compound & space group & case & theory & remark & work function [eV] \\
\hline
trigonal PTaC₂ & P3m1, No. 156 & nanosheet, 1 layer & PBE+D3(BJ) & doubtful & 5.80 \\
(101̄0)-oriented hexagonal zirconium monogermanide surface & P6₃/mmc, No. 194 & 9.9 Å film & GGA-PBEsol & - & 4.18 \\
(110)-oriented tetragonal PdPt surface & I4₁/amd, No. 141 & 9.8 Å film & rev-vdW-DF2 & - & 5.26 \\
RuIrSi4 & R-3m & (11-20) surface, 5.7 Å film & DFT-LDA & - & 4.91 \\